Rb$_{16}$Li$_8$Al$_8$H$_{47}$F (space group P1) by r2SCANh → calculated band gap 3.7 eV
Sr$_{24}$Hf$_3$SiO$_{32}$ (space group Pm-3m) by HSE06 → calculated band gap 4.2 eV
Ba3Sn2O7 (space group I4/mmm) by HSE06 → calculated band gap 3.6 eV
Cu4SnP10 (space group R3m) by HSE06 → calculated band gap 1.0 eV